First-principles data

Crystal; Symmetry; Method; Computed Eg [eV]
K2Pb2Se6U; C2/m; DFT-HSE06; 1.71